Simulation summary

Q: What does r2SCAN+U give for Ni2O3 [R-3c]?
A: The atomic volume is 9.1 Å3/atom.